{"compound": "β-Si3N4(0001) with Cl and NH coverages of 6.0 and 6.0 nm⁻²", "system": "etch step (*N)2(*NH)SiCl + H2O(g) → (*N)(*NH)SiCl(OH) + *NH (H2O breaking the Si-N back bond (to *N)), periodic slab with a lateral area of 1.50 nm²", "method": "r²SCAN+rVV10", "remark": "one edge is a state of the slab's back", "vacuum-aligned HOMO level of the starting slab [eV]": -6.42, "slab LUMO energy vs. vacuum before the reaction step [eV]": -1.85}
{"compound": "amorphous SiO2 with 4.1 OH per nm²", "system": "reaction O-H* + O-Pd(acac)* → (O)2Pd* + Hacac (later ligand exchange; following O-H* + Pd(acac)2 → O-Pd(acac)* + Hacac; the grafted Pd is bonded to one O and one OH of the surface), 1.45 nm² cell", "method": "r²SCAN+rVV10", "remark": "one patch of a glass that a learned potential made; the initial surface has a lower form", "vacuum-referenced highest occupied level of the unreacted slab [eV]": -5.98, "energy of the slab's lowest unoccupied state relative to the vacuum level before reaction [eV]": -3.28}